First-principles data

HSE06+rVV10 on r2SCAN+rVV10 geometries predicts that single Sn atom on freestanding 1H-MoS2 monolayer with an S divacancy formed by removing the top and bottom S atoms of one column (remark: the same calculation in r2SCAN+rVV10 missed its lab check; the top is a crossing of two electronic states) has a saddle-point energy for passing through, measured from the free-atom limit of -0.22 eV and a saddle-point energy for permeation through the sheet, relative to an adatom on the pristine sheet of 0.93 eV.
r2SCAN+rVV10 gives one Sn atom on unsupported 1T-PtSe2 monolayer with one missing Pt atom (remark: this method missed its lab check; may not be converged; the atom pulls one of the sheet's from its place) a saddle-point energy for passing through, measured from the free-atom limit of -2.79 eV, an E_f of the penetration transition state (μ_Sn = bulk Sn) of 0.60 eV and a saddle-point energy for permeation through the sheet, relative to an adatom on the pristine sheet of -1.16 eV.
RPBE on r2SCAN+rVV10 geometries predicts that single Al atom on freestanding 1H-MoTe2 monolayer with an Te divacancy formed by removing the top and bottom Te atoms of one column (remark: the same calculation in r2SCAN+rVV10 missed its lab check; may not be converged) has a saddle-point energy for passing through, measured from the free-atom limit of -1.77 eV and a saddle-point energy for permeation through the sheet, relative to an adatom on the pristine sheet of -0.84 eV.
rev-vdW-DF2 on r2SCAN+rVV10 geometries predicts that one Cl atom on free-standing monolayer h-BN with a divacancy (remark: r2SCAN+rVV10 missed the one such barrier measured; bonds of the sheet break open; partly strain, at r2SCAN+rVV10's lattice constant) has an E(TS) − E(sheet) − E(free atom) for passage through the sheet of -3.26 eV, an energy relative to ½ Cl2 (at the transition state for passing through) of -1.84 eV and an energy relative to an adatom on the pristine sheet (at the transition state for passing through) of -2.52 eV.
r2SCAN+rVV10 predicts that Nb single atom + 2 V_S2 (adjacent columns) in free-standing 1H-MoS2 monolayer (remark: this method missed its lab check) has a saddle-point energy for passing through, measured from the free-atom limit of -4.11 eV, an E_f of the penetration transition state (μ_Nb = bulk Nb) of 2.65 eV and a saddle-point energy for permeation through the sheet, relative to an adatom on the pristine sheet of -1.45 eV.
RPBE on r2SCAN+rVV10 geometries predicts that one W adatom on free-standing graphene containing a V3 triple vacancy (remark: the same calculation in r2SCAN+rVV10 missed its lab check; may not be converged) has a saddle-point energy for passing through, measured from the free-atom limit of -8.22 eV and a saddle-point energy for permeation through the sheet, relative to an adatom on the pristine sheet of -8.16 eV.
HSE06+rVV10 on r2SCAN+rVV10 geometries gives one tungsten atom on an unsupported 1T-SnS2 monolayer with two sulfur vacancies, one on each side, at the closest possible distance (remark: the same calculation in r2SCAN+rVV10 missed its lab check) a saddle-point energy for passing through, measured from the free-atom limit of -4.92 eV and a saddle-point energy for permeation through the sheet, relative to an adatom on the pristine sheet of -0.34 eV.
RPBE on r2SCAN+rVV10 geometries gives Sn single atom on pristine 1T-phase SnS2 monolayer, free-standing (remark: the same calculation in r2SCAN+rVV10 missed its lab check; may not be converged; the highest hop lies on one face, not in the crossing) a saddle-point energy for passing through, measured from the free-atom limit of -0.47 eV.
rev-vdW-DF2 on r2SCAN+rVV10 geometries predicts that one Au atom on unsupported 1T-PtSe2 monolayer with one missing Pt atom (remark: the same calculation in r2SCAN+rVV10 missed its lab check) has a saddle-point energy for passing through, measured from the free-atom limit of -1.46 eV and a saddle-point energy for permeation through the sheet, relative to an adatom on the pristine sheet of -0.06 eV.
rev-vdW-DF2 on r2SCAN+rVV10 geometries gives single Ni atom on freestanding 1H-MoSe2 monolayer with an Se divacancy formed by removing the top and bottom Se atoms of one column (remark: the same calculation in r2SCAN+rVV10 missed its lab check; the top is a crossing of two electronic states) a saddle-point energy for passing through, measured from the free-atom limit of -2.74 eV and a saddle-point energy for permeation through the sheet, relative to an adatom on the pristine sheet of 0.27 eV.
r2SCAN+rVV10 predicts that single V adatom on a free-standing pristine GaSe monolayer (remark: this method missed its lab check; the highest hop lies on one face, not in the crossing) has a saddle-point energy for passing through, measured from the free-atom limit of -1.03 eV and an E_f of the penetration transition state (μ_V = bulk V) of 3.88 eV.
rev-vdW-DF2 on r2SCAN+rVV10 geometries gives a single Nb adatom on freestanding graphene with a four-atom hole (one C and its three neighbours) passivated by one H per rim atom (6 rim atoms) (remark: the same calculation in r2SCAN+rVV10 missed its lab check) a saddle-point energy for passing through, measured from the free-atom limit of -3.13 eV and a saddle-point energy for permeation through the sheet, relative to an adatom on the pristine sheet of -1.66 eV.
HSE06+rVV10 on r2SCAN+rVV10 geometries predicts that one Ta atom on a perfect, vacancy-free 1H-MoSe2 ML sheet (freestanding) (remark: the same calculation in r2SCAN+rVV10 missed its lab check; the top is a crossing of two electronic states; the highest hop lies on one face, not in the crossing) has a saddle-point energy for passing through, measured from the free-atom limit of -2.06 eV.
HSE06+rVV10 on r2SCAN+rVV10 geometries predicts that one Y atom on free-standing pristine monolayer 1T-SnS2 (remark: the same calculation in r2SCAN+rVV10 missed its lab check; a lower path may be missing; may not be converged) has a saddle-point energy for passing through, measured from the free-atom limit of -3.79 eV.
HSE06+rVV10 on r2SCAN+rVV10 geometries predicts that one Hf atom on a perfect, vacancy-free 1H-WS2 ML sheet (freestanding) (remark: the same calculation in r2SCAN+rVV10 missed its lab check) has a saddle-point energy for passing through, measured from the free-atom limit of 1.10 eV.
r2SCAN+rVV10 predicts that single Bi atom on Se-deficient freestanding monolayer InSe, one Se atom removed from the top surface (remark: this method missed its lab check; the path crosses beside the opening; may not be converged) has a saddle-point energy for passing through, measured from the free-atom limit of 0.82 eV, an E_f of the penetration transition state (μ_Bi = bulk Bi) of 3.37 eV and a saddle-point energy for permeation through the sheet, relative to an adatom on the pristine sheet of 1.10 eV.
HSE06+rVV10 on r2SCAN+rVV10 geometries predicts that one Hf atom on free-standing pristine monolayer 1H-MoS2 (remark: the same calculation in r2SCAN+rVV10 missed its lab check) has a saddle-point energy for passing through, measured from the free-atom limit of -0.64 eV.
rev-vdW-DF2 on r2SCAN+rVV10 geometries gives a single Hf adatom on freestanding graphene with a four-atom hole (one C and its three neighbours) passivated by one H per rim atom (6 rim atoms) (remark: the same calculation in r2SCAN+rVV10 missed its lab check) a saddle-point energy for passing through, measured from the free-atom limit of -3.17 eV and a saddle-point energy for permeation through the sheet, relative to an adatom on the pristine sheet of -1.55 eV.
r2SCAN+rVV10 gives one Mo atom on free-standing monolayer 1H-MoSe2 with a vacancy of one Mo and three of its Se neighbours (cut from the upper face) (remark: this method missed its lab check; a lower path may be missing) a saddle-point energy for passing through, measured from the free-atom limit of -5.33 eV, an E_f of the penetration transition state (μ_Mo = bulk Mo) of 0.66 eV and a saddle-point energy for permeation through the sheet, relative to an adatom on the pristine sheet of -4.36 eV.
rev-vdW-DF2 on r2SCAN+rVV10 geometries predicts that single Li atom on free-standing graphene with a six-atom vacancy (one ring removed) whose 6 edge atoms are each terminated by one H (remark: the same calculation in r2SCAN+rVV10 missed its lab check) has a saddle-point energy for passing through, measured from the free-atom limit of -0.07 eV and a saddle-point energy for permeation through the sheet, relative to an adatom on the pristine sheet of 1.24 eV.
HSE06+rVV10 on r2SCAN+rVV10 geometries predicts that an isolated Mo adatom on free-standing 1H-phase monolayer MoS2 with one S vacancy in the top surface, strained biaxially by +4% (tensile) (remark: the same calculation in r2SCAN+rVV10 missed its lab check; the top is a crossing of two electronic states; a lower path may be missing) has a saddle-point energy for passing through, measured from the free-atom limit of -2.81 eV and a saddle-point energy for permeation through the sheet, relative to an adatom on the pristine sheet of -0.91 eV.
HSE06+rVV10 on r2SCAN+rVV10 geometries predicts that single Nb adatom on a free-standing pristine InSe monolayer (remark: the same calculation in r2SCAN+rVV10 missed its lab check; the highest hop lies on one face, not in the crossing) has a saddle-point energy for passing through, measured from the free-atom limit of -2.34 eV.
RPBE on r2SCAN+rVV10 geometries gives Ir single atom + 2 V_Se2 (adjacent columns) in free-standing 1H-WSe2 monolayer (remark: the same calculation in r2SCAN+rVV10 missed its lab check; the top is a crossing of two electronic states) a saddle-point energy for passing through, measured from the free-atom limit of -4.80 eV and a saddle-point energy for permeation through the sheet, relative to an adatom on the pristine sheet of -2.96 eV.
RPBE on r2SCAN+rVV10 geometries gives one K atom on free-standing graphene with a divacancy whose 4 rim atoms are replaced by N and O in turn (remark: the same calculation in r2SCAN+rVV10 missed its lab check; the top is a crossing of two electronic states) a saddle-point energy for passing through, measured from the free-atom limit of 2.05 eV and a saddle-point energy for permeation through the sheet, relative to an adatom on the pristine sheet of 2.94 eV.
RPBE on r2SCAN+rVV10 geometries gives one Mo atom on unsupported 1T-PtSe2 monolayer with one missing Pt atom (remark: the same calculation in r2SCAN+rVV10 missed its lab check) a saddle-point energy for passing through, measured from the free-atom limit of -2.44 eV and a saddle-point energy for permeation through the sheet, relative to an adatom on the pristine sheet of -1.28 eV.
rev-vdW-DF2 on r2SCAN+rVV10 geometries gives one Li atom on free-standing monolayer 1T-HfS2 with one S vacancy in the upper face (remark: the same calculation in r2SCAN+rVV10 missed its lab check) a saddle-point energy for passing through, measured from the free-atom limit of -0.50 eV and a saddle-point energy for permeation through the sheet, relative to an adatom on the pristine sheet of 2.33 eV.
rev-vdW-DF2 on r2SCAN+rVV10 geometries predicts that lone gold adatom on suspended monolayer 1H-MoTe2 with one oxygen dopant replacing an Te atom of the upper face (remark: the same calculation in r2SCAN+rVV10 missed its lab check) has a saddle-point energy for passing through, measured from the free-atom limit of 0.47 eV and a saddle-point energy for permeation through the sheet, relative to an adatom on the pristine sheet of 1.73 eV.
RPBE on r2SCAN+rVV10 geometries predicts that one titanium atom on an unsupported 1H-WSe2 monolayer with two neighbouring selenium vacancies on the upper side (remark: the same calculation in r2SCAN+rVV10 missed its lab check; the top is a crossing of two electronic states) has a saddle-point energy for passing through, measured from the free-atom limit of -1.30 eV and a saddle-point energy for permeation through the sheet, relative to an adatom on the pristine sheet of -0.12 eV.
HSE06+rVV10 on r2SCAN+rVV10 geometries predicts that Pt single atom on pristine 1T-phase HfS2 monolayer, free-standing (remark: the same calculation in r2SCAN+rVV10 missed its lab check; may not be converged) has a saddle-point energy for passing through, measured from the free-atom limit of -1.99 eV.
rev-vdW-DF2 on r2SCAN+rVV10 geometries gives Nb single atom on pristine 1T-phase TiS2 monolayer, free-standing (remark: the same calculation in r2SCAN+rVV10 missed its lab check) a saddle-point energy for passing through, measured from the free-atom limit of -5.23 eV.
rev-vdW-DF2 on r2SCAN+rVV10 geometries predicts that single Ti atom on Se-deficient freestanding monolayer GaSe, one Se atom removed from the top surface (remark: the same calculation in r2SCAN+rVV10 missed its lab check; may not be converged) has a saddle-point energy for passing through, measured from the free-atom limit of -3.14 eV and a saddle-point energy for permeation through the sheet, relative to an adatom on the pristine sheet of -1.65 eV.
r2SCAN+rVV10 on rev-vdW-DF2 geometries gives 1H-NbS2 monolayer, free-standing, with one top-side S point vacancy and one Y atom (remark: this method missed its lab check; noisy, as this method makes the sheet falsely magnetic) a saddle-point energy for passing through, measured from the free-atom limit of -3.47 eV and a saddle-point energy for permeation through the sheet, relative to an adatom on the pristine sheet of 3.56 eV.